At the r²SCAN ΔSCF level, a Zn atom (neighbours O at 1.93, 2.06, 2.07, 2.17 and 2.22 Å; nearest metal Zn at 2.66 Å) in amorphous InGaZnO4 (defect-free, quenched sample 8) (remark: not checked against measurements; a learned potential made the glass) shows a core-level Zn 2p binding-energy shift (relative to its element's mean in the defect-free film) of 0.01 eV.